When C replacing N (site 1 of 2) in Hf4AlN3 (#194) (5.56% C-doped) is calculated with DFT (PBE), the density of electronic states g(E) within roughly 0.4 eV on either side of the Fermi level is 0.206 states/eV per atom.